Computed values

Formula	Space group	Functional	Result
cubic BaRh4Sb12	Im-3, #204	r2SCAN+rVV10	electron occupation of the 5p subshell per barium atom 6.0; Ba 5p-band center vs. E_F (occupied states) -14.74 eV; electron occupation of the 4d subshell per rhodium atom 8.4; Rh 4d-band center vs. E_F (occupied states) -3.50 eV; electron occupation of the 5s subshell per antimony atom 1.7; Sb 5s-band center vs. E_F (occupied states) -10.11 eV
rhombohedral RaCo2(AsO4)2	R-3, #148	r2SCAN+U	electron occupation of the 2p subshell per oxygen atom 5.1; occupied O 2p band center relative to the valence band maximum -3.39 eV
Ba(NO3)Cl	Pnma	r²SCAN	electron occupation of the 5p subshell per barium atom 6.0; occupied Ba 5p band center relative to the valence band maximum -10.41 eV; electron occupation of the 2p subshell per nitrogen atom 1.8; occupied N 2p band center relative to the valence band maximum -7.75 eV; electron occupation of the 3p subshell per chlorine atom 5.8; occupied Cl 3p band center relative to the valence band maximum -0.72 eV
tetragonal Ti4MoSe4	I4/m, #87	r²SCAN	electron occupation of the 3d subshell per titanium atom 3.0; Ti 3d-band center vs. E_F (occupied states) -2.26 eV; electron occupation of the 4d subshell per molybdenum atom 5.4; Mo 4d-band center vs. E_F (occupied states) -2.74 eV; electron occupation of the 4p subshell per selenium atom 4.5; Se 4p-band center vs. E_F (occupied states) -4.97 eV
hexagonal ZrNi6Ge6	P6/mmm, #191	r²SCAN	electron occupation of the 4p subshell per germanium atom 2.9; Ge 4p-band center vs. E_F (occupied states) -4.36 eV
C4H6N8O4	Fdd2	r2SCAN+rVV10	electron occupation of the 2p subshell per carbon atom 2.2; occupied C 2p band center relative to the valence band maximum -6.21 eV; electron occupation of the 1s subshell per hydrogen atom 0.6; occupied H 1s band center relative to the valence band maximum -7.28 eV; electron occupation of the 2p subshell per oxygen atom 4.4; occupied O 2p band center relative to the valence band maximum -2.96 eV
Cs3Rb2TlBr6	C2/m	r2SCAN+rVV10	electron occupation of the 6p subshell per thallium atom 0.8; electron occupation of the 4p subshell per bromine atom 5.7; occupied Br 4p band center relative to the valence band maximum -1.02 eV
CrAmO3	Pnma	r2SCAN+U	electron occupation of the 3d subshell per chromium atom 4.1; occupied Cr 3d band center relative to the valence band maximum -3.41 eV; electron occupation of the 6d subshell per americium atom 1.1; occupied Am 6d band center relative to the valence band maximum -4.94 eV; electron occupation of the 5f subshell per americium atom 6.3; occupied Am 5f band center relative to the valence band maximum -0.93 eV
trigonal CsRbNaSb	P-3m1, #164	r2SCAN+rVV10	electron occupation of the 5p subshell per cesium atom 6.0; occupied Cs 5p band center relative to the valence band maximum -9.63 eV; electron occupation of the 4p subshell per rubidium atom 6.0; occupied Rb 4p band center relative to the valence band maximum -12.03 eV; electron occupation of the 5s subshell per antimony atom 1.8; occupied Sb 5s band center relative to the valence band maximum -7.25 eV
monoclinic Na3NiSiO4(CO3)	P2_1/m, #11	r2SCAN+U	electron occupation of the 2p subshell per oxygen atom 5.0; occupied O 2p band center relative to the valence band maximum -2.88 eV
orthorhombic Ba2UTe4	Pbam, #55	r2SCAN+rVV10	electron occupation of the 5p subshell per barium atom 6.0; occupied Ba 5p band center relative to the valence band maximum -13.28 eV; electron occupation of the 6d subshell per uranium atom 2.3; electron occupation of the 5f subshell per uranium atom 2.9; occupied U 5f band center relative to the valence band maximum -0.71 eV; electron occupation of the 5s subshell per tellurium atom 1.8
monoclinic Ti4Rh3Pd2	C2/m, #12	r²SCAN	electron occupation of the 3d subshell per titanium atom 2.8; Ti 3d-band center vs. E_F (occupied states) -2.39 eV; electron occupation of the 4d subshell per rhodium atom 8.3; Rh 4d-band center vs. E_F (occupied states) -3.00 eV; electron occupation of the 4d subshell per palladium atom 9.2; Pd 4d-band center vs. E_F (occupied states) -4.02 eV
RbCoCr2O8	P-1	r2SCAN+U	electron occupation of the 4p subshell per rubidium atom 6.0; occupied Rb 4p band center relative to the valence band maximum -8.64 eV; electron occupation of the 3d subshell per cobalt atom 7.1; occupied Co 3d band center relative to the valence band maximum -2.27 eV; electron occupation of the 3d subshell per chromium atom 3.9; occupied Cr 3d band center relative to the valence band maximum -3.95 eV
tetragonal Ba2MgAg4Al3	P-4m2, #115	r²SCAN	electron occupation of the 5p subshell per barium atom 6.0; Ba 5p-band center vs. E_F (occupied states) -13.64 eV; electron occupation of the 4d subshell per silver atom 9.8; Ag 4d-band center vs. E_F (occupied states) -5.26 eV; electron occupation of the 3p subshell per aluminum atom 2.8; Al 3p-band center vs. E_F (occupied states) -2.03 eV
monoclinic C3H2N2O3	P2_1/c, #14	r2SCAN+rVV10	electron occupation of the 2p subshell per nitrogen atom 3.9; occupied N 2p band center relative to the valence band maximum -5.74 eV
monoclinic NiZnBi	P2_1/m, #11	r²SCAN	electron occupation of the 6p subshell per bismuth atom 3.5; Bi 6p-band center vs. E_F (occupied states) -3.45 eV
orthorhombic La5IrAu2	Pbam, #55	r²SCAN	electron occupation of the 5d subshell per lanthanum atom 2.2; La 5d-band center vs. E_F (occupied states) -1.86 eV; electron occupation of the 4f subshell per lanthanum atom 0.2; La 4f-band center vs. E_F (occupied states) -1.97 eV; electron occupation of the 5d subshell per iridium atom 7.9; Ir 5d-band center vs. E_F (occupied states) -3.13 eV
orthorhombic TaAsO4	Pnna, #52	r²SCAN	electron occupation of the 2p subshell per oxygen atom 4.9; occupied O 2p band center relative to the valence band maximum -3.00 eV
tetragonal Pd15InBi4	P4/mmm, #123	r²SCAN	electron occupation of the 4d subshell per palladium atom 9.3; Pd 4d-band center vs. E_F (occupied states) -2.93 eV; electron occupation of the 5s subshell per indium atom 1.2; In 5s-band center vs. E_F (occupied states) -6.10 eV; electron occupation of the 5p subshell per indium atom 1.9; In 5p-band center vs. E_F (occupied states) -3.96 eV
tetragonal CaNiSi3	I4mm, #107	r²SCAN	electron occupation of the 3d subshell per nickel atom 8.9; Ni 3d-band center vs. E_F (occupied states) -2.81 eV; electron occupation of the 3p subshell per silicon atom 3.0; Si 3p-band center vs. E_F (occupied states) -4.05 eV
orthorhombic BaSn2O3	Pca2_1, #29	r2SCAN+rVV10	electron occupation of the 2p subshell per oxygen atom 5.1; occupied O 2p band center relative to the valence band maximum -3.55 eV
LaMgAl	P63mc	r²SCAN	electron occupation of the 5d subshell per lanthanum atom 2.4; La 5d-band center vs. E_F (occupied states) -1.39 eV; electron occupation of the 4f subshell per lanthanum atom 0.1; La 4f-band center vs. E_F (occupied states) -0.80 eV; electron occupation of the 3p subshell per aluminum atom 2.8; Al 3p-band center vs. E_F (occupied states) -1.12 eV
Ca2Cu4InGa3	P-4m2	r²SCAN	electron occupation of the 4s subshell per gallium atom 1.4; Ga 4s-band center vs. E_F (occupied states) -6.34 eV; electron occupation of the 4p subshell per gallium atom 2.8; Ga 4p-band center vs. E_F (occupied states) -2.54 eV
CuAu3Zn8	Fmmm	r²SCAN	electron occupation of the 3d subshell per copper atom 9.8; Cu 3d-band center vs. E_F (occupied states) -3.19 eV; electron occupation of the 5d subshell per gold atom 9.8; Au 5d-band center vs. E_F (occupied states) -5.03 eV; electron occupation of the 3d subshell per zinc atom 10; Zn 3d-band center vs. E_F (occupied states) -7.53 eV